Computed values

crystal & space group & case & theory & remark & result \\
\hline
CsTmZnSe3 & Cmcm & Ni on Zn's site & r2SCAN+rVV10 with HSE06 band edges & - & emission width at 300 K (electron capture at charge 0) 0.35 eV \\
GaAl$_{7}$O$_{12}$ & R$\bar{3}$, No. 148 & $\mathrm{Mg_{Ga}}$ & DD-RSH-CAM & further charges may be stable & emission width at 300 K (electron capture at charge 0) 0.89 eV \\
rock-salt CdS & - & $\mathrm{N_{S}}$ & r2SCAN with HSE06 band edges & - & emission width at 300 K (hole capture at charge -1) 0.31 eV \\
TmAgSe2 & P212121 & Fe on Tm's site & r2SCAN with HSE06 band edges & further charges may be stable & emission width at 300 K (electron capture at charge 0) 0.28 eV \\
hexagonal La$_{2}$O$_{3}$ & - & $\mathrm{Ag_{La}}$ & r2SCAN with HSE06 band edges & further charges may be stable & emission width at 300 K (electron capture at charge 0) 0.72 eV \\
chalcopyrite MgSiP2 & I-42d & interstitial Si & r2SCAN with HSE06 band edges & further charges may be stable & emission width at 300 K (electron capture at charge +2) 0.43 eV \\
CuBSe2 & Pna21 & Se vacancy, site 4a at 0.11 0.14 0.61 & r2SCAN with HSE06 band edges & further charges may be stable & emission width at 300 K (electron capture at charge 0) 0.25 eV \\
NaErS$_{2}$ & R$\bar{3}$m & substitutional iron impurity at the erbium site & r2SCAN with HSE06 band edges & - & emission width at 300 K (hole capture at charge -1) 0.38 eV \\
4H-SiC & - & $\mathrm{Mg_{Si}}$, Wyckoff position 2a (0, 0, 0) & hybrid DFT (HSE06) & - & emission width at 300 K (electron capture at charge -1) 0.39 eV \\
rhombohedral LaGaO$_{3}$ & - & $\mathrm{N_{O}}$ & r2SCAN with HSE06 band edges & - & emission width at 300 K (electron capture at charge 0) 0.60 eV \\
cubic BaF$_{2}$ & Fm$\bar{3}$m, No. 225 & $\mathrm{O_{F}}$ & r2SCAN with HSE06 band edges & - & emission width at 300 K (hole capture at charge -1) 0.64 eV \\
CaTa$_{2}$O(P$_{4}$O$_{13}$)(P$_{2}$O$_{7}$) & C2/m, No. 12 & $\mathrm{Li_{Ca}}$ & r2SCAN with HSE06 band edges & further charges may be stable & emission width at 300 K (electron capture at charge 0) 0.92 eV \\
AlV3O9 & C2/c & interstitial H & r2SCAN with HSE06 band edges & - & emission width at 300 K (hole capture at charge 0) 0.67 eV \\
cubic Y$_{2}$O$_{3}$ & Ia$\bar{3}$, No. 206 & $\mathrm{Cl_{O}}$ & hybrid DFT (HSE06) & further charges may be stable & emission width at 300 K (hole capture at charge 0) 0.67 eV \\
Ca4Al2Si2O11 & C2 & Ca vacancy, site 2a at 0 0 0 & r2SCAN with HSE06 band edges & further charges may be stable & emission width at 300 K (electron capture at charge -1) 0.74 eV \\
Li$_{2}$ScIO$_{6}$ & R3, No. 146 & $\mathrm{Vac_{O}}$, Wyckoff position 9b at (0.05, 0.68, 0.29) & r2SCAN with HSE06 band edges & further charges may be stable & emission width at 300 K (electron capture at charge +1) 0.74 eV \\
RbNa$_{2}$BO$_{3}$ & Pmmn, No. 59 & $\mathrm{F_{O}}$, Wyckoff position 2b at (0.25, 0.75, 0.96) & r2SCAN with HSE06 band edges & - & emission width at 300 K (hole capture at charge 0) 1.15 eV \\
LiAuF4 & C2/c & Eu on Li's site & r2SCAN with HSE06 band edges & - & emission width at 300 K (electron capture at charge +2) 0.42 eV \\
CuMgVO$_{4}$ & Cmcm, No. 63 & $\mathrm{Mo_{V}}$ & r2SCAN with HSE06 band edges & further charges may be stable & emission width at 300 K (hole capture at charge 0) 0.48 eV \\
SrWO$_{4}$ & P4/nbm, No. 125 & $\mathrm{Sr_{i}}$ & r2SCAN with HSE06 band edges & further charges may be stable & emission width at 300 K (hole capture at charge +1) 0.68 eV \\
Li$_{8}$TaNb$_{7}$O$_{24}$ & R3, No. 146 & $\mathrm{H_{i}}$ & hybrid DFT (HSE06) & - & emission width at 300 K (hole capture at charge 0) 0.66 eV \\
Ca$_{3}$WO$_{6}$ & R$\bar{3}$, No. 148 & $\mathrm{Ca_{W}}$, Wyckoff position 3b at (0, 0, 0.5) & r2SCAN with HSE06 band edges & further charges may be stable & emission width at 300 K (electron capture at charge -1) 0.47 eV \\
YScO3 & Ibca & O vacancy, site 16f at 0.12 0.11 0.16 & DD-RSH-CAM & further charges may be stable & emission width at 300 K (hole capture at charge +1) 0.67 eV \\
Ba3V2O8 & R-3m & Mo on V's site & r2SCAN with HSE06 band edges & - & emission width at 300 K (hole capture at charge 0) 0.79 eV \\